Computed values

Calculations on BH3(ads) → BH2(ads) + H(ads) on Mo(110) at a F precoverage of 10.7 nm⁻² (1.12 nm² surface supercell) with r²SCAN+rVV10//rev-vdW-DF2 (remark: the same calculation in rev-vdW-DF2 missed its lab check on clean surfaces' barriers; the layer has a lower arrangement that the search missed; the layer rearranges into a higher form than its reference, and a lower one may exist) yield a coverage-induced shift of the transition-state energy from its clean-surface value, both relative to the gas phase of 0.24 eV.

With HSE06//r²SCAN+rVV10, we obtain for InGaZnO4 (amorphous, initially bare) after 2-for-1 substitution of Cl for O at 7.7 O sites per square nanometer (surface unit cell of 1.16 nm²) (remark: a rebuilt layer, which a real surface needn't reach; one patch of a glass that a learned potential made) a shift of the vacuum level from the unmodified surface, relative to the potential deep in the slab of 1.51 eV.

Calculations on TiI4* + AlI3* → AlI4* + TiI3* on Al3Ti(110) (Al termination) with RPBE//rev-vdW-DF2 (remark: the program warned about an electronic state; close to its periodic image, so may depend on the cell's size; only an estimate, as no saddle converged; further bonds break past the saddle) yield an activation energy relative to the separately adsorbed reactants of 1.69 eV.

With CCSD(T)//ωB97X-D3(BJ), we obtain for dissociative ionization of gaseous MoCl2Br2 into MoCl2Br + Br⁺ + 2 e⁻ by electron impact (remark: not checked against measurements; some of this molecule's thresholds have a large triples correction) an Eth (thermochemical, 0 K) of 14.44 eV.

With rev-vdW-DF2, we obtain for the reaction Al(CH3)2Cl* → Al(CH3)2* + Cl* on Al-terminated θ-CuAl2(001) precovered with 15.7 Al per nm² (1.46 nm² surface supercell) (remark: this method puts whole depositions too far uphill; the surface itself rearranges) an energy of reaction with all species adsorbed separately of 0.11 eV.

Calculations on solid Hf(C16H36N4P2)(Me)2 (C16H36N4P2 has SMILES CC(C)(C)[N-]P1N(C(C)(C)C)P([N-]C(C)(C)C)N1C(C)(C)C) (molecular crystal, space group P212121, 4 formula units per primitive cell, an ordered model of a disordered crystal) with rev-vdW-DF2 (remark: this method missed its lab check on differences between like compounds; this functional's sublimation energies depend on the pseudopotentials) yield a sublimation energy at 0 K without ZPE of 129.9 kJ mol⁻¹, a sublimation enthalpy at 298 K, estimated as the static lattice energy magnitude minus 2RT of 125.0 kJ mol⁻¹, an E(unrelaxed isolated molecule) − E(crystal per molecule) of 132.5 kJ mol⁻¹ and a molecular relaxation energy (gas-phase minimum minus isolated molecule at its crystal geometry) of -2.6 kJ mol⁻¹.

Calculations on a freestanding Hf0.5Zr0.5O2 membrane with (111) faces and 2 cation layers, derived from the polar oIII polymorph (Pca2_1) (spontaneous polarization along c, Hf and Zr on alternating atomic planes, 1 F⁻ per 45 Å² added at the positive surface with an equal number of O exchanged for F at the negative one) with LDA on r²SCAN+rVV10 geometries (remark: not checked against measurements) yield a surface energy γ (mean of both faces, relative to the crystal and free HF and H2O at 0 K) of 0.97 J/m^2, an energy with respect to the bulk monoclinic (P21/c) phase and isolated HF and H2O molecules at 0 K of 733.9 meV per cation, a relative energy of the parent bulk polymorph, referenced to bulk monoclinic P21/c of 43.3 meV per cation, a reaction energy per pair of surface charges added to the bare film, consuming HF and releasing H2O (negative = favorable) of -2.829 eV and a vacuum level difference between the polar faces (positive minus negative) of 0.47 eV.

With r²SCAN+rVV10 with PBEsol's Born charges and ε∞, we obtain for SrTiO3 (perovskite, 8 f.u. cell, 2 Sn in place of Ti) (one quasi-random cell, stress-free, space group Cmc21, pseudocubic axes a ≤ b ≤ c, single domain at 0 K and fixed strain) (remark: this method missed its lab check; a very soft mode makes the permittivity uncertain along one axis; functionals disagree over twofold along one direction; the cell is polar, so this may be a frozen ferroelectric's response; its symmetry isn't settled; omits the quantum motion that keeps real SrTiO3 non-polar) a smallest eigenvalue of the static dielectric tensor of 65.5, an intermediate principal static dielectric constant of 496 and a highest principal value of the static permittivity tensor of 4270.

Calculations on Al(N(CH3)2)2I on the Al termination of Al3Ta(110) with detailed balance with unit sticking on r²SCAN+rVV10//rev-vdW-DF2 (remark: the same calculation in rev-vdW-DF2 missed its lab check on binding energies) yield a log10 k_des(200 °C) in s⁻¹ of -15.3, a log10 k_des(300 °C) in s⁻¹ of -9.1 and a log10 k_des(400 °C) in s⁻¹ of -4.8.

With LDA on r²SCAN+rVV10 geometries, we obtain for a freestanding ZrO2 membrane with (110) faces and 5 cation layers, derived from the polar oIII polymorph (Pca2_1) (bulk P ∥ c, clean slab) (remark: not checked against measurements) a surface energy γ (mean of both faces) of 1.86 J/m^2, an E − E(bulk monoclinic P21/c) of 905.2 meV per cation, a relative energy of the parent bulk polymorph, referenced to bulk monoclinic P21/c of 40.1 meV per cation and a magnitude of the vacuum-level step across the film of 0.12 eV.

With r²SCAN, we obtain for an In atom (bonded to 5 O; 3.82 Å from the defect) at an O vacancy holding one H (charge +1; as H on metal; the missing O was bonded to 3 In; nearest metals In at 2.0 Å, In at 2.0 Å, In at 2.2 Å, Ga at 3.5 Å and Zn at 3.7 Å) in amorphous In-Ga-Zn oxide (In:Ga:Zn = 3:1:2) (remark: such values missed their lab check, which had only other elements; a learned potential made the glass) a ¹¹⁵In NMR quadrupolar coupling parameter C_Q of 258 MHz and an asymmetry ηQ of the quadrupole coupling tensor of 0.71.

With harmonic transition-state theory on RPBE//rev-vdW-DF2, we obtain for the reaction CH2CH* + O* → CH2C* + OH* on the Rh(211) surface a log10 k_fwd (s⁻¹ per site, unit coverages) at 200 °C of 1.4, a log10 k_fwd (s⁻¹ per site, unit coverages) at 300 °C of 3.3, a log10 k_fwd (s⁻¹ per site, unit coverages) at 400 °C of 4.7 and a log10(k_rev/s⁻¹) at 300 °C, per site at unit coverages of 0.8.

Calculations on scission of surface-bound Ru(C2H5)(CO) into surface-bound Ru(C2H5) and CO on Ru(10-15) with harmonic transition-state theory on r²SCAN+rVV10//rev-vdW-DF2 (remark: the same calculation in rev-vdW-DF2 missed its lab check on barriers) yield a log10(k1/s⁻¹), forward step, T = 200 °C of 11.8, a log10(k1/s⁻¹), forward step, T = 300 °C of 12.0, a log10(k1/s⁻¹), forward step, T = 400 °C of 12.2 and a log10(k_rev/s⁻¹) at 300 °C, per site at unit coverages of 9.5.

Calculations on gaseous Sn(tBu)(NMe2)3⁺ (doublet, cation of: (tert-butyl)tris(dimethylamido)tin) with ωB97X-D3(BJ) yield a widest angle at tin between two Sn–N bonds of 112 deg.

With r²SCAN+rVV10, we obtain for the reaction C(CH3)3* → H* + CH2C(CH3)2(g) (β-hydride elimination; the group's β H atom goes to a surface Ge atom that is two bonds from its site) at the two atoms of one dimer (Ge-C(CH3)3 and Ge-H) on Ge-terminated Si(001)-(2×1), clean apart from the reaction site, with Ge as the top atomic layer (surface cell area 2.36 nm²) a zero-point correction to the activation barrier of -0.18 eV.

With LAK with a full core hole on r²SCAN geometries, we obtain for a hydroxyl's O at interstitial H (charge +1) in non-crystalline In–Ga–Zn oxide with [In]:[Ga]:[Zn] = 1:1:2 (remark: such values missed their lab check; a learned potential made the glass; some sites include a lasting rearrangement of the glass) a mean O K-edge absorption onset over 16 sites (cross-section threshold 0.25 Mb, 1 eV broadening, calibrated to the measured ZnO peak) of 533.54 eV, a minimum O K-edge absorption onset over 16 sites (cross-section threshold 0.25 Mb, 1 eV broadening, calibrated to the measured ZnO peak) of 532.78 eV, an O K-edge onset (σ = 0.25 Mb, 1 eV broadening, calibrated to expt. ZnO peak, max. of 16 sites) of 534.36 eV, a standard deviation (1σ) of the O K-edge absorption onset over 16 sites of 0.48 eV, an onset energy of oxygen K-shell absorption (0.25 Mb crossing, 1 eV spectral broadening, calibrated with the measured ZnO peak, average of the 3 atoms with bonds to 1 Ga and 1 Zn) of 533.69 eV and an onset energy of oxygen K-shell absorption (0.25 Mb crossing, 1 eV spectral broadening, calibrated with the measured ZnO peak, average of the 4 atoms with bonds to 2 In and 1 Zn) of 533.20 eV.